Calculated properties

* thermal ALD of CuAl2 on Al/Cu-terminated θ-CuAl2(101) from Cu(P(CH3)3)Cp, then Al(C2H5)3, doses: 10 Pa for 2 s then 100 Pa for 10 s, with 5 s purges: a mean-field microkinetic model on RPBE//rev-vdW-DF2 (worse than guessing on published processes) (remark: this model missed its lab check; the precursor already loosens a ligand as it lands; the model has no sink for the precursor's carbon, so any that stays limits growth; saturation is unsure, as dense layers rebuild the surface; growth, off the film's composition; the amount may depend on the film's assumed reach; the co-reactant alone keeps depositing its own metal) net Al GPC at 400 °C 3.2 atoms/nm², net Cu GPC at 400 °C 6.9 atoms/nm²